First-principles data

r²SCAN gives Cu1 Hf4 Ni1 Sb2 [Pm] a 5s orbital population per Sb atom (occupied states) of 1.4, a band center ε_5s − E_F of occupied Sb states of -10.64 eV, a 5p orbital population per Sb atom (occupied states) of 3.7 and a band center ε_5p − E_F of occupied Sb states of -4.03 eV.

r²SCAN gives LuPtP [P-6m2] a 3p orbital population per P atom (occupied states) of 3.8 and a band center ε_3p − E_F of occupied P states of -4.37 eV.

r2SCAN+U+rVV10 gives alpha-vanadyl sulfate a 3d orbital population per V atom (occupied states) of 3.0, a centre of gravity of the occupied V 3d states with respect to the top of the valence band of -3.28 eV, a 3p orbital population per S atom (occupied states) of 1.2, a centre of gravity of the occupied S 3p states with respect to the top of the valence band of -7.72 eV, a 2p orbital population per O atom (occupied states) of 4.8 and a centre of gravity of the occupied O 2p states with respect to the top of the valence band of -4.21 eV.

r2SCAN+U gives Ag3 Hg1 O4 V1 [P1] a 4d orbital population per Ag atom (occupied states) of 9.9, a centre of gravity of the occupied Ag 4d states with respect to the top of the valence band of -2.68 eV, a 5d orbital population per Hg atom (occupied states) of 9.9, a centre of gravity of the occupied Hg 5d states with respect to the top of the valence band of -6.12 eV, a 3d orbital population per V atom (occupied states) of 3.0 and a centre of gravity of the occupied V 3d states with respect to the top of the valence band of -4.08 eV.

r2SCAN+U gives potassium strontium hexanitrocuprate(II) (K2SrCu(NO2)6) [Fmmm] a 3p orbital population per K atom (occupied states) of 6.0, a centre of gravity of the occupied K 3p states with respect to the top of the valence band of -13.05 eV, a 3d orbital population per Cu atom (occupied states) of 9.4, a centre of gravity of the occupied Cu 3d states with respect to the top of the valence band of -3.89 eV, a 2p orbital population per N atom (occupied states) of 2.5 and a centre of gravity of the occupied N 2p states with respect to the top of the valence band of -7.51 eV.

r2SCAN+rVV10 predicts that C4H7N9 [P21/c] has a 2p orbital population per C atom (occupied states) of 2.6, a centre of gravity of the occupied C 2p states with respect to the top of the valence band of -5.80 eV, a 1s orbital population per H atom (occupied states) of 0.6, a centre of gravity of the occupied H 1s states with respect to the top of the valence band of -5.93 eV, a 2p orbital population per N atom (occupied states) of 3.1 and a centre of gravity of the occupied N 2p states with respect to the top of the valence band of -4.64 eV.

r²SCAN predicts that Ta3NbC [C2/m] has a 5d orbital population per Ta atom (occupied states) of 3.9, a band center ε_5d − E_F of occupied Ta states of -2.44 eV, a 4d orbital population per Nb atom (occupied states) of 4.3, a band center ε_4d − E_F of occupied Nb states of -1.67 eV, a 2p orbital population per C atom (occupied states) of 3.3 and a band center ε_2p − E_F of occupied C states of -4.88 eV.

r2SCAN+rVV10 predicts that C9H20LiN3O2S [P-1] has a 1s orbital population per H atom (occupied states) of 0.7, a centre of gravity of the occupied H 1s states with respect to the top of the valence band of -5.56 eV, a 3p orbital population per S atom (occupied states) of 1.6 and a centre of gravity of the occupied S 3p states with respect to the top of the valence band of -7.46 eV.

r2SCAN+rVV10 gives As1 Au2 Cs1 Se4 [I222] a 5p orbital population per Cs atom (occupied states) of 6.0, a centre of gravity of the occupied Cs 5p states with respect to the top of the valence band of -7.84 eV, a 5d orbital population per Au atom (occupied states) of 9.6, a centre of gravity of the occupied Au 5d states with respect to the top of the valence band of -3.03 eV, a 4s orbital population per As atom (occupied states) of 1.5 and a centre of gravity of the occupied As 4s states with respect to the top of the valence band of -12.50 eV.

r²SCAN predicts that La2PdSn [Amm2] has a 5d orbital population per La atom (occupied states) of 2.0, a band center ε_5d − E_F of occupied La states of -1.75 eV, a 4f orbital population per La atom (occupied states) of 0.1, a band center ε_4f − E_F of occupied La states of -1.35 eV, a 4d orbital population per Pd atom (occupied states) of 9.3 and a band center ε_4d − E_F of occupied Pd states of -3.01 eV.

r²SCAN gives Ga10 La3 Ni1 [Pmmm] a 5d orbital population per La atom (occupied states) of 2.1, a band center ε_5d − E_F of occupied La states of -2.22 eV, a 4f orbital population per La atom (occupied states) of 0.1, a band center ε_4f − E_F of occupied La states of -1.60 eV, a 3d orbital population per Ni atom (occupied states) of 8.9 and a band center ε_3d − E_F of occupied Ni states of -2.17 eV.

r²SCAN gives CoRh2Ga8 [C2/m] a 4p orbital population per Ga atom (occupied states) of 2.0 and a band center ε_4p − E_F of occupied Ga states of -4.35 eV.

r²SCAN gives HfZrB4 [Immm] a 5d orbital population per Hf atom (occupied states) of 3.0, a band center ε_5d − E_F of occupied Hf states of -4.12 eV, a 4d orbital population per Zr atom (occupied states) of 3.0, a band center ε_4d − E_F of occupied Zr states of -3.91 eV, a 2p orbital population per B atom (occupied states) of 2.5 and a band center ε_2p − E_F of occupied B states of -5.10 eV.

r²SCAN gives Sc2Ti4Ga3C3 [C2/c] a 3d orbital population per Sc atom (occupied states) of 1.7, a band center ε_3d − E_F of occupied Sc states of -2.29 eV, a 3d orbital population per Ti atom (occupied states) of 2.8, a band center ε_3d − E_F of occupied Ti states of -2.33 eV, a 4s orbital population per Ga atom (occupied states) of 1.1 and a band center ε_4s − E_F of occupied Ga states of -6.46 eV.

r²SCAN predicts that La2 N1 Ni1 Si1 [P21/m] has a 3p orbital population per Si atom (occupied states) of 3.1, a band center ε_3p − E_F of occupied Si states of -1.79 eV, a 2p orbital population per N atom (occupied states) of 4.0 and a band center ε_2p − E_F of occupied N states of -3.19 eV.

r²SCAN gives β-diniobium carbide a 4d orbital population per Nb atom (occupied states) of 4.0, a band center ε_4d − E_F of occupied Nb states of -2.48 eV, a 2p orbital population per C atom (occupied states) of 3.2 and a band center ε_2p − E_F of occupied C states of -4.01 eV.

r²SCAN gives Co4 Ga8 Y1 [I4/mmm] a 4p orbital population per Ga atom (occupied states) of 2.2 and a band center ε_4p − E_F of occupied Ga states of -4.31 eV.

r²SCAN predicts that Ag1 C1 La2 Os1 [P4/mmm] has a 4d orbital population per Ag atom (occupied states) of 9.8, a band center ε_4d − E_F of occupied Ag states of -4.93 eV, a 2p orbital population per C atom (occupied states) of 3.2 and a band center ε_2p − E_F of occupied C states of -3.29 eV.

r²SCAN predicts that Rh1 Ru5 Ta4 [C2/m] has a 5d orbital population per Ta atom (occupied states) of 3.7, a band center ε_5d − E_F of occupied Ta states of -3.45 eV, a 4d orbital population per Ru atom (occupied states) of 7.3, a band center ε_4d − E_F of occupied Ru states of -3.12 eV, a 4d orbital population per Rh atom (occupied states) of 8.2 and a band center ε_4d − E_F of occupied Rh states of -3.31 eV.

r2SCAN+rVV10 predicts that K3 Rb2 S6 U1 [C2/m] has a 4p orbital population per Rb atom (occupied states) of 6.0, a band center ε_4p − E_F of occupied Rb states of -9.81 eV, a 3p orbital population per K atom (occupied states) of 6.0, a band center ε_3p − E_F of occupied K states of -12.97 eV, a 6d orbital population per U atom (occupied states) of 2.9 and a 5f orbital population per U atom (occupied states) of 2.8.

r2SCAN+rVV10 predicts that RbInZrBr6 [P-31c] has a 4p orbital population per Br atom (occupied states) of 5.4 and a centre of gravity of the occupied Br 4p states with respect to the top of the valence band of -2.30 eV.

r²SCAN predicts that CsK2Tl3F6 [C2/m] has a 6p orbital population per Tl atom (occupied states) of 0.5, a centre of gravity of the occupied Tl 6p states with respect to the top of the valence band of -2.78 eV, a 2p orbital population per F atom (occupied states) of 5.7 and a centre of gravity of the occupied F 2p states with respect to the top of the valence band of -2.21 eV.

r²SCAN gives Ca1 In2 Sc1 [P4/mmm] a 3d orbital population per Sc atom (occupied states) of 1.8, a band center ε_3d − E_F of occupied Sc states of -1.40 eV, a 5s orbital population per In atom (occupied states) of 1.3, a band center ε_5s − E_F of occupied In states of -5.57 eV, a 5p orbital population per In atom (occupied states) of 2.6 and a band center ε_5p − E_F of occupied In states of -2.08 eV.

r²SCAN predicts that Fe7 Pd6 [Pbam] has a 3d orbital population per Fe atom (occupied states) of 6.7, a band center ε_3d − E_F of occupied Fe states of -2.85 eV, a 4d orbital population per Pd atom (occupied states) of 9.3 and a band center ε_4d − E_F of occupied Pd states of -3.05 eV.